La23RuO26(O2)11 (No. 6) by DFT-r2SCAN (remark: the magnetic order is undecided) -> largest atomic moment 1.46 μB, magnetisation 0.03 T, lead of parallel spins over the best other order 0.0 meV per magnetic atom
MnRhPdIn (No. 11) by DFT-r2SCAN -> largest atomic moment 4.13 μB, magnetisation 0.00 T, size of the spin polarisation at Fermi level 0.00 %, lead of parallel spins over the best other order -24 meV per magnetic atom
SrLa6Mn4Fe3GaO24 (R3) by DFT-HSE06 -> largest atomic moment 3.90 μB, magnetisation 0.00 T
Mg11Zn4VS16 (No. 139) by DFT-r2SCAN (remark: the magnetic order is undecided) -> largest atomic moment 2.38 μB, magnetisation 0.06 T, size of the spin polarisation at Fermi level 88 %, lead of parallel spins over the best other order 2 meV per magnetic atom